We ran r²SCAN with HSE06 band edges on Sc on Mg's site in MgAl2O4 spinel in Fd-3m (with the pure elements as reservoirs) (remark: not checked against measurements) and found that its formation energy for EF in the middle of the band gap is -1.30 eV and its energetically most favorable charge state, Fermi level halfway between VBM and CBM is 1 e. When a Be(Al) center in luzonite-type Ga₀.₇₅Al₀.₂₅As (ordered alloy, elemental reference states for all atomic chemical potentials) is calculated with HSE06 (remark: not checked against measurements), the formation energy for EF in the middle of the band gap is 0.66 eV, the energetically most favorable charge state, Fermi level halfway between VBM and CBM is -1 e and the formation energy at the VBM for charge state -1 is 1.49 eV. We ran HSE06 on an Y(Al) center in ordered Ga₀.₇₅Al₀.₂₅P in P-43m (ordered alloy, elemental reference states for all atomic chemical potentials) (remark: a hybrid suits this metal reservoir poorly; not checked against measurements) and found that its formation energy for EF in the middle of the band gap is 0.33 eV, its energetically most favorable charge state, Fermi level halfway between VBM and CBM is 0.00 e and its formation energy at the VBM for charge state 0 is 0.33 eV. When an Y(Bi) center in BiSbTe₃ in P2/m (ordered alloy, elemental reference states for all atomic chemical potentials) is calculated with r²SCAN+rVV10 with HSE06 band edges (remark: an unsure finite-size correction; not checked against measurements), the formation energy for EF in the middle of the band gap is -3.34 eV and the energetically most favorable charge state, Fermi level halfway between VBM and CBM is 0.00 e. We ran rev-vdW-DF2 with HSE06 band edges on an As(Sb) center in ordered Ga₀.₅Al₀.₅Sb in P-4m2 (ordered alloy, elemental reference states for all atomic chemical potentials) (remark: not checked against measurements) and found that its formation energy for EF in the middle of the band gap is -0.50 eV and its energetically most favorable charge state, Fermi level halfway between VBM and CBM is 0.00 e. We ran HSE06 on Se on N's site in Si2CN4 in Aea2 (on the 8b site with 1 C neighbours at a mean 1.21 Å, with the pure elements as reservoirs) (remark: not checked against measurements) and found that its formation energy for EF in the middle of the band gap is 3.10 eV, its energetically most favorable charge state, Fermi level halfway between VBM and CBM is 0.00 e, its formation energy at the VBM for charge state +1 is 0.54 eV, its formation energy at the VBM for charge state 0 is 3.10 eV and its formation energy at the VBM for charge state -1 is 6.73 eV. When a W(Pb) center in orthorhombic lead zirconium oxide (on the 4h site with 8 O neighbours at a mean 2.73 Å, elemental reservoirs) is calculated with rev-vdW-DF2 with HSE06 band edges (remark: not checked against measurements), the formation energy for EF in the middle of the band gap is 0.00 eV and the energetically most favorable charge state, Fermi level halfway between VBM and CBM is 4 e. When an Alᵢ center in ordered Mg₀.₂₅Zn₀.₇₅Se in P-43m (ordered alloy, elemental reference states for all atomic chemical potentials) is calculated with rev-vdW-DF2 with HSE06 band edges (remark: a lower state may be missing; the guest may have taken a host atom's site; not checked against measurements), the formation energy for EF in the middle of the band gap is 1.83 eV and the energetically most favorable charge state, Fermi level halfway between VBM and CBM is 1 e.